orthorhombic Rb2AgCl3 [#62]
functional: r2SCAN+rVV10
energy separation between the two highest valence bands: 0.00 eV

monoclinic Ti2(PO4)2(SO4) [#9]
functional: r2SCAN
energy separation between the two highest valence bands: 0.05 eV

tetragonal AlPS4 [#112]
functional: r2SCAN+rVV10
energy separation between the two highest valence bands: 0.61 eV

tetragonal BaBe2As2 [#139]
functional: r2SCAN
energy separation between the two highest valence bands: 0.00 eV

monoclinic Sr2CdSnCl8 [#10]
functional: r2SCAN+rVV10
energy separation between the two highest valence bands: 1.30 eV

monoclinic C8H4N2 [#14]
functional: r2SCAN+rVV10
energy separation between the two highest valence bands: 0.00 eV

orthorhombic NaAuO2 [#63]
functional: r2SCAN
energy separation between the two highest valence bands: 0.01 eV

monoclinic Ba5Ag2F12 [#12]
functional: r2SCAN
energy separation between the two highest valence bands: 0.03 eV

K2U7O22 [Pbam]
functional: r2SCAN
energy separation between the two highest valence bands: 0.00 eV

monoclinic K4CuAuSb2 [#12]
functional: r2SCAN+rVV10
energy separation between the two highest valence bands: 0.42 eV

Rb2PtAs2S6 [P-3]
functional: r2SCAN+rVV10
energy separation between the two highest valence bands: 0.49 eV

monoclinic Ba3As2S8 [#14]
functional: r2SCAN+rVV10
energy separation between the two highest valence bands: 0.00 eV